DFT results

Formula & System & Method & Remark & Result \\
\hline
clean WC(0001) (W-terminated) & reaction MoF6 → MoF4* + F* + F* (in which further bonds part too), 0.88 nm² periodic slab, gas held at 10 Pa & transition-state theory on rev-vdW-DF2//r2SCAN+rVV10 & this method missed its lab check on sticking probabilities; a higher saddle may lie on the way; an upper limit; no saddle was found; other bonds change too & lg(r$_{net}$ / s⁻¹) per site, competing pathways excluded, T = 150 °C 4.2; lg(r$_{net}$ / s⁻¹) per site, competing pathways excluded, T = 250 °C 4.2; lg(r$_{net}$ / s⁻¹) per site, competing pathways excluded, T = 350 °C 4.2; lg(r$_{net}$ / s⁻¹) per site, competing pathways excluded, T = 450 °C 4.1 \\
amorphous HfO2 with 6.7 OH per nm² & tris(cyclopentadienyl)lanthanum adsorbed on a full inhibitor layer of aniline (bound by aniline + OH* → C6H6N* + H2O; 4.2 per nm²), 1.19 nm² cell & transition-state theory on ωB97M-V//r2SCAN+rVV10 & not checked against measurements; one patch of a glass that a learned potential made; with estimated vibrations & Arrhenius activation energy of molecular desorption at 250 °C 1.03 eV; log10 of the molecular desorption rate constant in s⁻¹ at 150 °C 5.2; log10 of the molecular desorption rate constant in s⁻¹ at 250 °C 7.6; log10 of the molecular desorption rate constant in s⁻¹ at 350 °C 9.2 \\
W (110), bare & MoF6 adsorbed on a full inhibitor layer of aniline (bound by aniline → C6H6N* + ½ H2; 2.7 per nm²), less one molecule per cell,, supercell area of 1.48 nm² & optB88-vdW//r2SCAN+rVV10 & not checked against measurements & molecular ΔE$_{ads}$ (negative for binding) -4.27 eV \\
amorphous SiO$_{2}$ with 4.1 OH/nm² & HfCl4 adsorbed on a full inhibitor layer of octylphosphonic acid (bound by OctPO3H2 + OH* → PC8H18O3* + H2O; 4.1 per nm²), 1.45 nm² periodic slab, gas held at 10 Pa & transition-state theory on r2SCAN+rVV10 & not checked against measurements; one patch of a glass that a learned potential made; the slab has a lower form; with estimated vibrations & log10 θ$_{eq}$ of the intact molecule at 250 °C, neglecting reactions -8.8 \\
(0001) facet of hexagonal La$_{2}$O$_{3}$ bearing 10.0 hydroxyl (OH) groups per square nanometer & bis(ethylcyclopentadienyl)ruthenium adsorbed on a full inhibitor layer of aniline (bound by aniline + OH* → C6H6N* + H2O; 3.3 per nm²), 1.20 nm² periodic slab, gas held at 10 Pa & transition-state theory on rev-vdW-DF2//r2SCAN+rVV10 & not checked against measurements; the slab has a lower form; the surface has many forms, and lower ones may exist; with estimated vibrations & log10 θ$_{eq}$ of the intact molecule at 250 °C, neglecting reactions -8.5 \\
bare Cu(100) & reaction Ru(EtCp)2 → C14H17Ru* + H* (by C-H scission; Ru(EtCp)2 = bis(ethylcyclopentadienyl)ruthenium) at a full inhibitor layer of (dimethylamino)trimethylsilane (bound by SiMe3(NMe2) → SiC5H14N* + ½ H2; 2.0 per nm²), less one molecule per cell,, 1.01 nm² cell & r2SCAN+rVV10 & not checked against measurements; crowded by its periodic images & transition-state energy relative to the adsorbed state 1.14 eV \\
amorphous MoO3 with 4.1 OH per nm² (a model of molybdenum's native oxide), carrying the product of Ru(cymene)(chd) → Ru(cymene)* + chd & reaction Ru(cymene)* + H2 → RuH(cymene)* + H* (with that H on an atom that held the fragment), supercell area of 1.46 nm² & rev-vdW-DF2//r2SCAN+rVV10 & not checked against measurements; a lower path may exist; from a constrained structure, not a true saddle; one patch of a glass that a learned potential made; the precursor's own reaction is doubtful & E$_{TS}$ relative to the separated reactants 0.02 eV \\
bare TiN(100) & bis(ethylcyclopentadienyl)ruthenium adsorbed on a full inhibitor layer of ethanethiol (bound by EtSH → C2H5S* + ½ H2; 5.0 per nm²), less one molecule per cell,, 1.78 nm² cell, gas at 10 Pa & transition-state theory on optB88-vdW//r2SCAN+rVV10 & not checked against measurements; with estimated vibrations & log10 θ$_{eq}$ of the intact molecule at 250 °C, neglecting reactions -3.9 \\